Calculated properties

- Ag diffusion along the coincidence interface of Cu(111) with O-terminated α-quartz SiO<sub>2</sub>(0001), matched at 4:1 surface cells, rotated by 0°, SiO2 strained by 2.8% and 2.8%: RPBE (remark: the same calculation in r2SCAN missed its lab check; an idealized interface) energy of the substitutional Ag above the most stable state of Ag there 0.00 eV, energy of the pair of substitutional Ag and a vacancy on Cu sites above the most stable state of Ag there 0.12 eV, energy of the Ag interstitial or interstitialcy above the most stable state of Ag there 0.60 eV